amorphous HfO2 film surface with an areal OH density of 6.7/nm², reaction O-H* + Hf(NMe2)4 → O-Hf(NMe2)3* + HNMe2 (Hf(NMe2)4 = tetrakis(dimethylamido)hafnium) at a full inhibitor layer of butanethiol (bound by BuSH + OH* → C4H9S* + H2O; 3.3 per nm²), A = 1.19 nm², P = 10 Pa by transition-state theory on ωB97M-V//r²SCAN+rVV10 (remark: not checked against measurements; no saddle was found; one patch of a glass that a learned potential made; the products lie above the transition state; with estimated vibrations) => base-10 logarithm of the per-site net rate in s⁻¹ at 150 °C, assuming no competing reactions 3.2, base-10 logarithm of the per-site net rate in s⁻¹ at 250 °C, assuming no competing reactions 1.2, base-10 logarithm of the per-site net rate in s⁻¹ at 350 °C, assuming no competing reactions -0.2
amorphous Al2O3 with 7.2 OH per nm², reaction O-H* + MoOCl4 → O-MoOCl3* + HCl at a full inhibitor layer of butylphosphonic acid (bound by BuPO3H2 + OH* → PC4H10O3* + H2O; 5.4 per nm²), 1.11 nm² cell, gas at 10 Pa by transition-state theory on rev-vdW-DF2//r²SCAN+rVV10 (remark: not checked against measurements; from a constrained structure, not a true saddle; one patch of a glass that a learned potential made; the final products' energy is unknown; the reference layer relaxed to a lower form; the slab has a lower form; with estimated vibrations) => base-10 logarithm of the per-site net rate in s⁻¹ at 250 °C, assuming no competing reactions -83.5, base-10 logarithm of the per-site net rate in s⁻¹ at 400 °C, assuming no competing reactions -65.0, base-10 logarithm of the per-site net rate in s⁻¹ at 550 °C, assuming no competing reactions -53.2
amorphous SiO2 film surface with an areal OH density of 4.1/nm², reaction O-H* + PH3 → O-PH2* + H2, A = 1.45 nm², P = 10 Pa by transition-state theory on HSE06-D3(BJ)//r²SCAN+rVV10 (remark: r2SCAN+rVV10 missed its lab check on sticking probabilities; one patch of a glass that a learned potential made; the slab has a lower form) => base-10 logarithm of the per-site net rate in s⁻¹ at 150 °C, assuming no competing reactions -28.6, base-10 logarithm of the per-site net rate in s⁻¹ at 250 °C, assuming no competing reactions -23.0, base-10 logarithm of the per-site net rate in s⁻¹ at 350 °C, assuming no competing reactions -19.2, base-10 logarithm of the per-site net rate in s⁻¹ at 450 °C, assuming no competing reactions -16.4
bare TiN(100), reaction Ru(EtCp)(dmpd) → Ru(EtCp)* + dmpd* (Ru(EtCp)(dmpd) = (2,4-dimethylpentadienyl)(ethylcyclopentadienyl)ruthenium) at a full inhibitor layer of butanal (bound by butanal → C4H7O* + ½ H2; 5.6 per nm²), less one molecule per cell,, 1.78 nm² cell, gas at 10 Pa by transition-state theory on r²SCAN+rVV10 (remark: not checked against measurements; from a constrained structure, not a true saddle; the final products' energy is unknown; with estimated vibrations) => base-10 logarithm of the per-site net rate in s⁻¹ at 150 °C, assuming no competing reactions -60.2, base-10 logarithm of the per-site net rate in s⁻¹ at 250 °C, assuming no competing reactions -49.0, base-10 logarithm of the per-site net rate in s⁻¹ at 350 °C, assuming no competing reactions -41.4
amorphous Si3N4 with 4.3 NH2 and 4.3 NH per nm², carrying the product of Mo(CO)6 → Mo(CO)5* + CO, reaction Mo(CO)5* + H2 → Mo(CO)4(H2)* + CO, A = 1.16 nm², P = 10 Pa by transition-state theory on rev-vdW-DF2//r²SCAN+rVV10 (remark: not checked against measurements; its edge-sharing tetrahedra may be unusually reactive; one patch of a glass that a learned potential made; the ligand could probably leave far faster unaided; the slab has a lower form) => base-10 logarithm of the per-site net rate in s⁻¹ at 150 °C, assuming no competing reactions -11.0, base-10 logarithm of the per-site net rate in s⁻¹ at 250 °C, assuming no competing reactions -7.8, base-10 logarithm of the per-site net rate in s⁻¹ at 350 °C, assuming no competing reactions -5.6, base-10 logarithm of the per-site net rate in s⁻¹ at 450 °C, assuming no competing reactions -4.0
clean W(110) surface, reaction [C2H3O2]* + HfCp2Cl2 → Cl* + [C2H3O2]Hf(C5H5)2Cl* (HfCp2Cl2 = dichlorobis(cyclopentadienyl)hafnium) at a full inhibitor layer of acetic acid (bound by AcOH → C2H3O2* + ½ H2; 7.4 per nm²), less one molecule per cell,, A = 1.48 nm², P = 10 Pa by transition-state theory on r²SCAN+rVV10 (remark: not checked against measurements; a structure isn't fully relaxed; an upper limit; from a constrained structure, not a true saddle; the final products' energy is unknown; the true top may be higher; with estimated vibrations) => base-10 logarithm of the per-site net rate in s⁻¹ at 150 °C, assuming no competing reactions -22.0, base-10 logarithm of the per-site net rate in s⁻¹ at 250 °C, assuming no competing reactions -18.1, base-10 logarithm of the per-site net rate in s⁻¹ at 350 °C, assuming no competing reactions -15.5
clean Ru(0001) surface, reaction HfCp(NMe2)3 → Hf(C5H5)(NMe2)2* + NMe2* (HfCp(NMe2)3 = (cyclopentadienyl)tris(dimethylamido)hafnium), A = 1.01 nm², P = 10 Pa by transition-state theory on rev-vdW-DF2//r²SCAN+rVV10 (remark: this method missed its lab check on sticking probabilities; crowded by its periodic images; the product can fall back, so it assumes a further step that takes 1 s; with estimated vibrations) => base-10 logarithm of the per-site net rate in s⁻¹ at 150 °C, assuming no competing reactions -6.7, base-10 logarithm of the per-site net rate in s⁻¹ at 250 °C, assuming no competing reactions -5.5, base-10 logarithm of the per-site net rate in s⁻¹ at 350 °C, assuming no competing reactions -4.7, base-10 logarithm of the per-site net rate in s⁻¹ at 450 °C, assuming no competing reactions -4.9
a-WO3 surface (4.1 OH nm⁻²) representing the native oxide of tungsten, reaction pyridine → C5H5N(H)* (in which the surface's O-H bond parts, with what it took from the surface in brackets), A = 1.46 nm², P = 10 Pa by transition-state theory on optB88-vdW//r²SCAN+rVV10 (remark: r2SCAN+rVV10 missed its lab check on sticking probabilities; no saddle was found; one patch of a glass that a learned potential made; the product can fall back, so it assumes a further step that takes 1 s) => base-10 logarithm of the per-site net rate in s⁻¹ at 150 °C, assuming no competing reactions 3.3, base-10 logarithm of the per-site net rate in s⁻¹ at 250 °C, assuming no competing reactions 0.3, base-10 logarithm of the per-site net rate in s⁻¹ at 350 °C, assuming no competing reactions -1.7, base-10 logarithm of the per-site net rate in s⁻¹ at 450 °C, assuming no competing reactions -3.2
clean Mo(110) surface, reaction [C5H4N]* + Ru(tmm)(CO)3 → [C5H4N]Ru(tmm)(CO)2* + CO (Ru(tmm)(CO)3 = tricarbonyl(trimethylenemethane)ruthenium) at a full inhibitor layer of pyridine (bound by pyridine → C5H4N* + ½ H2; 4.6 per nm²), A = 1.54 nm², P = 10 Pa by transition-state theory on r²SCAN+rVV10 (remark: not checked against measurements; from a constrained structure, not a true saddle; the final products' energy is unknown; with estimated vibrations) => base-10 logarithm of the per-site net rate in s⁻¹ at 150 °C, assuming no competing reactions -50.1, base-10 logarithm of the per-site net rate in s⁻¹ at 250 °C, assuming no competing reactions -41.1, base-10 logarithm of the per-site net rate in s⁻¹ at 350 °C, assuming no competing reactions -34.9